Simulation summary

HSE06 predicts that monoclinic CrMoAs3P (Cm) has a DOS within ~0.4 eV of E_F of 0.148 states/eV per atom and an enthalpy of mixing ΔH_mix from the Cm end members MoCrAs4 and MoCrP4 of -6.642 meV atom⁻¹.
PBEsol gives hexagonal CoY6Sb2 (P-62m) a calculated energy gap of 0.00 eV.
LDA gives tetragonal SnPt5Sb (P4/mmm) a DOS within ~0.4 eV of E_F of 0.382 states/eV per atom.
MS-B86bl gives an aluminum dopant on a germanium site in cubic Sr3GeO5 (P-43m) (1 in 4) a total spin magnetic moment of the cell of 1 Bohr magnetons and a maximum spin magnetic moment on a single atom of 0.187 Bohr magnetons.
rev-vdW-DF2 gives the (11-20) surface of rhombohedral Ca4N2BrI (R-3m) (5.6 Å film) (remark: doubtful: it includes the strain energy of another functional's geometry) a surface energy γ of 0.94 J/m2.
r2SCAN gives triclinic Ga3AlY4O12 (P-1) a V/N of 10.8 Å³ per atom.
PET-OMat-S (machine-learned potential) gives monoclinic Co2La4Si3Ge (Cm) a bulk modulus K of 75 GPa.
PBEsol gives cubic Pd2P (Fm-3m) a lowest q = 0 optical phonon frequency ν_opt (minus sign if imaginary) of 163.9 cm-1.
MS-B86bl predicts that the neutral silver vacancy (site 3 of 4) in triclinic Ag2Pt3 (P1) (30-atom cell) has a DOS within ~0.4 eV of E_F of 0.907 states/eV per atom.
r2SCAN predicts that an indium dopant on a germanium site in double perovskite La2MgGeO6 (1 in 4) has an energy of substitution of 3.56 eV.
PBEsol gives the (110) surface of Co3Pt4Cu (P4/mmm) (5.7 Å film) a DOS within ~0.2 eV of E_F of 1.409 states/eV per atom, a spin polarization near the Fermi level of -59.78 % and a maximum spin magnetic moment on a single atom of 2.085 Bohr magnetons.
DD-RSH-CAM predicts that orthorhombic Ti2MgCaO6 (Pmn21) has a calculated energy gap of 5.12 eV.
r2SCAN predicts that Al substituting for In (next to 2 Ir) in BaIrIn4 (Pmma) (1 in 16) has an energy of substitution of -0.55 eV.
PET-MAD-S 1.6 (machine-learned potential) gives rhombohedral AgSrBa2 (R3m) a V/N of 52.3 Å³ per atom.
r2SCAN predicts that a neutral Sn vacancy in Cu2ZnSnSeTe3 (Cm) (32-atom cell) has a DOS within ~0.4 eV of E_F of 0.447 states/eV per atom.
r2SCAN+rVV10 gives Cl substituting for S (site 1 of 2) in SnPtS2Te2 (P3m1) (1 in 8) an energy of substitution of -0.29 eV.
r2SCAN+SOC gives a germanium dopant on a phosphorus site in trigonal GaBaP2O8 (P-3) (1 in 6) a DOS within ~0.4 eV of E_F of 0.735 states/eV per atom.
r2SCAN predicts that the (110) surface of C54 TiGe2 (Fddd) (8.6 Å film) has a surface energy γ of 1.66 J/m2.
mBEEF predicts that a gold dopant on a magnesium site in tetragonal MgC2 (P42/mnm) (1 in 16) (remark: doubtful: it includes the strain energy of another functional's geometry) has an energy of substitution of 3.69 eV.
PBEsol gives the (010) surface of La3Co2Ge4 (C2/m) (8.3 Å film) an average nearest-neighbor distance of 2.492 angstrom, a vertical distance between the film's topmost and bottommost nuclei of 6.539 angstrom and a shortest interatomic distance of 2.281 angstrom.
HSE06 predicts that trigonal Cu6NiCo (P3m1) has a net spin moment of 0.36 μ_B/atom.
PBEsol predicts that a neutral arsenic self-interstitial in monoclinic AlIn2As3 (P21) (48-atom cell) has a calculated largest energy gap near the Fermi level of 0.407 eV and a calculated energy gap between occupied and unoccupied states of 0.000 eV.
EAM (force field) gives trigonal NiCo5Fe6 (P-3m1) a polycrystalline shear modulus in the Voigt-Reuss-Hill approximation of 63.94 GPa, a Hill Young's modulus E_H of 171.3 GPa, a second-order elastic constant C11 of 309.9 GPa, a second-order elastic constant C12 of 128.7 GPa, a second-order elastic constant C13 of 94.15 GPa and a second-order elastic constant C33 of 345.5 GPa.
r2SCAN+rVV10 gives the (10-10) surface of hexagonal FeV3Nb2 (P63/mmc) (12.9 Å film) a work function φ of 4.34 eV.